Within r2SCAN, intermetallic CaRhPdGa2 (I-4m2) is found to have a modulus of the gallium nuclear quadrupole coupling e²Qq/h of 7.92 MHz and a highest-frequency Ga NQR line of 4.56 MHz.

Within r2SCAN, intermetallic HfTi2Rh (P4/mmm) is found to have a modulus of the titanium nuclear quadrupole coupling e²Qq/h of 3.05 MHz, a highest-frequency Ti NQR line of 0.653 MHz, a Vzz at the Rh nucleus of -2.34 ×10²¹ V/m² and an asymmetry parameter of the electric field gradient at Rh of 0.00.

CuMg30NiO32 (copper magnesium nickel oxide) (P4/mmm) was studied in r2SCAN+U, where its modulus of the nickel nuclear quadrupole coupling e²Qq/h equals 0.418 MHz and its highest-frequency Ni NQR line equals 0.209 MHz.

Within r2SCAN+rVV10, C8H16CuIN2 (C222_1) is found to have a modulus of the copper nuclear quadrupole coupling e²Qq/h of 64.2 MHz, a highest-frequency Cu NQR line of 32.1 MHz, a Vzz at the I nucleus of 28.0 ×10²¹ V/m², an asymmetry parameter of the electric field gradient at I of 0.03, a modulus of the iodine nuclear quadrupole coupling e²Qq/h of 465 MHz and a highest-frequency I NQR line of 140 MHz.

Ca6Sb2AsP (P2_1/c) was studied in r2SCAN+rVV10, where its modulus of the arsenic nuclear quadrupole coupling e²Qq/h equals 30.5 MHz, its highest-frequency As NQR line equals 17.5 MHz, its Vzz at the P nucleus equals -1.58 ×10²¹ V/m² and its asymmetry parameter of the electric field gradient at P equals 0.99.

MnCu2Al3 (P4/mmm) was studied in r2SCAN, where its modulus of the copper nuclear quadrupole coupling e²Qq/h equals 4.90 MHz and its highest-frequency Cu NQR line equals 2.45 MHz.

intermetallic TiPtGa2 (P4/mmm) was studied in r2SCAN, where its modulus of the gallium nuclear quadrupole coupling e²Qq/h equals 24.3 MHz and its highest-frequency Ga NQR line equals 12.3 MHz.

Within r2SCAN, Sc2NiS (Cmcm) is found to have a modulus of the sulfur nuclear quadrupole coupling e²Qq/h of 1.36 MHz and a highest-frequency S NQR line of 0.739 MHz.